DFT results

La2S3 (lanthanum sulfide) (P-3m1), temperature: 300 / Boltzmann equation in PET-MAD, on a structure that the potential relaxed and DFT didn't / average κL at room temperature (MLIP, BTE): 1.38 W/(m·K) / maximum directional lattice thermal conductivity κ_lat at room temperature (BTE with MLIP force constants): 1.40 W/(m·K) / smallest eigenvalue of κ_lat (ML potential, phonon BTE, T = 300 K): 1.34 W/(m·K) / max-to-min anisotropy ratio of the phonon thermal conductivity at room temperature from BTE calculations with a machine-learned force field: 1.05 / average lattice thermal conductivity without isotope scattering at room temperature from the Boltzmann transport equation with a machine-learned interatomic potential: 1.39 W/(m·K) / MLIP-predicted mean relative line width of the phonon modes at room temperature from the Peierls-Boltzmann equation: 5.8 % [measured: La2S3 (γ, Th3P4-defect structure, I-43d): thermal conductivity = 2.3 W/(m K)]
tantalum ruthenium antimonide (TaRuSb) (F-43m), temperature: 300 / Boltzmann equation in PET-MAD, on a structure that the potential relaxed and DFT didn't / average κL at room temperature (MLIP, BTE): 12.64 W/(m·K) / maximum directional lattice thermal conductivity κ_lat at room temperature (BTE with MLIP force constants): 12.64 W/(m·K) / smallest eigenvalue of κ_lat (ML potential, phonon BTE, T = 300 K): 12.64 W/(m·K) / max-to-min anisotropy ratio of the phonon thermal conductivity at room temperature from BTE calculations with a machine-learned force field: 1.00 / average lattice thermal conductivity without isotope scattering at room temperature from the Boltzmann transport equation with a machine-learned interatomic potential: 12.77 W/(m·K) / MLIP-predicted mean relative line width of the phonon modes at room temperature from the Peierls-Boltzmann equation: 0.9 %